HSE06 hybrid DFT gives Sr on La's site next to interstitial H in hexagonal La2O3 in P-3m1 (charge -1, spin 1/2, about Cs symmetry, nucleus: La with 7 O at 2.32 to 2.77 Å, 4.78 Å from the atom with the most spin, mean of 2 alike) (remark: this charge is never the stable one; the isotropic part lacks core polarization) an isotropic HFCC for lanthanum-139 of 24.3 MHz and an anisotropic HF constant b of ¹³⁹La (defined by A∥ = a + 2b) of 3.75 MHz.